First-principles data

DD-PBE0 + transition-state theory with r²SCAN prefactors predicts that an O vacancy in amorphous In-Ga-Zn oxide (In:Ga:Zn = 5:1:3) (remark: a learned potential made the glass; not checked against measurements) has a σEa of the defect diffusion coefficient over samples, charge +2, 100 to 400 °C of 0.19 eV.